First-principles data

| Compound | Symmetry | Case | Theory | Formation energy (EF = Eg/2) [eV] |
|---|---|---|---|---|
| BiSbTe₃ | R3m, rhombohedral | vanadium dopant on a Sb site, at the defect's most favorable μ limit | r²SCAN+rVV10 with HSE06 band edges | 0.30 |
| CdSnSbP | Cc, monoclinic | vacancy on the Sn sublattice, at the defect's most favorable μ limit | r²SCAN+rVV10 with HSE06 band edges | 1.34 |